Simulation summary

## BaSrIr in P21/m, (001) surface
r2SCAN+rVV10 results
WF: 2.57 eV

## RuIr3O8 in Immm, orthorhombic, (001) facet
DFT-r2SCAN results
WF: 5.97 eV

## Sc2Ti3Ge4 in Pnma, orthorhombic, (120) facet
DFT-r2SCAN results
WF: 3.95 eV

## CaNb2Ir2 in I4/mmm, tetragonal, (001) facet
DFT-r2SCAN results
WF: 3.12 eV

## Ta6NiRh in Pm-3, (210) surface, no spin
DFT-r2SCAN results
WF: 4.40 eV

## Zr3SiN in Cmcm, orthorhombic, (132) facet
DFT-r2SCAN results
WF: 3.49 eV

## Zn4ScTe6 in P-3m1, trigonal, (0001) facet
DFT-r2SCAN results
WF: 6.31 eV

## Ba5Pt2Ga2O5 in P4/nmm, (111) surface
DFT-r2SCAN results
WF: 2.08 eV

## InTe2 in P-3m1, (10-11) surface
rev-vdW-DF2 results
WF: 5.11 eV

## TiTa3Si2 in Cmmm, orthorhombic, (131) facet
DFT-r2SCAN results
WF: 4.36 eV

## CaAu in Pnma, orthorhombic, (001) facet
DFT-r2SCAN results
WF: 2.86 eV

## Mn6Fe2NbN9 in C2/m, monoclinic, (101) facet
DFT-r2SCAN results
WF: 3.87 eV